Simulation summary

We ran r²SCAN+D3(BJ)-ATM on NaBaSeF (space group P4/nmm) (remark: without LO-TO splitting) and found that its highest optical phonon frequency at Γ is 293 1/cm.
We ran HSE06 on Ta<sub>3</sub>Nb<sub>3</sub>As<sub>3</sub>Sb<sub>2</sub>P (space group C2) (-0.75% (001) biaxial strain) and found that its total energy per atom referenced to zero strain is 2.604 meV per atom and its average in-plane stress (σ<sub>xx</sub> + σ<sub>yy</sub>)/2 (tensile > 0) is -3.115 GPa.
As measured, ZrB2 (P6/mmm) has a resistivity of 9.2 μΩ cm (hexagonal). We ran PBEsol on AlB2-type ZrB<sub>2</sub> (remark: doubtful: two programs disagree under PBEsol) and found that its phonon-induced electrical resistivity in the c direction at 300 K is 5.616 uOhm cm.
When LaYCo (space group Immm) is calculated with r2SCAN, the lattice constant a is 3.618 Å, the lattice constant b is 7.234 Å, the lattice parameter c is 11.94 Å, the ρ<sub>calc</sub> is 6.093 g cm⁻³, the mean nearest-neighbor separation is 2.680 Å and the minimum first-shell coordination distance d<sub>min</sub> of La is 2.608 Å.
We ran PBEsol+D3 on cassiterite (SnO<sub>2</sub>) (+3.6% (110) biaxial strain) and found that its total energy per atom referenced to zero strain is 45.81 meV per atom and its average in-plane stress (σ<sub>xx</sub> + σ<sub>yy</sub>)/2 (tensile > 0) is 15.68 GPa.
When CaBaTi<sub>2</sub>O<sub>6</sub> (space group Amm2) is calculated with r2SCAN, the average volume per atom is 12.6 Å³ per atom.
When Al<sub>8</sub>P<sub>4</sub>As<sub>3</sub>Sb (space group P3m1) is calculated with PET-MAD-S 1.6+D3(BJ) (machine-learned potential) (remark: without LO-TO splitting), the highest optical phonon frequency at Γ is 462 1/cm.
We ran PBEsol on MgTaN<sub>2</sub> (space group R-3m) and found that its DOS within ~0.2 eV of E<sub>F</sub> is 0.258 states/eV per atom, its average v<sub>F</sub> is 6.780 10⁵ m/s, its G<sub>Hill</sub> is 161.2 GPa, its polycrystalline Young's modulus (Hill) is 392.4 GPa, its elastic stiffness coefficient c<sub>11</sub> is 496.3 GPa and its elastic stiffness coefficient c<sub>12</sub> is 122.4 GPa.